Simulation summary

We ran DFT (r2SCAN) on interstitial C paired with Al substituting for Mo in Mo (space group Im-3m) (108-site supercell, pair separation 1.90 Å, 4 common host neighbors, C coordinated by 5 Mo) and found that its shortest C-Mo distance is 1.96 Å.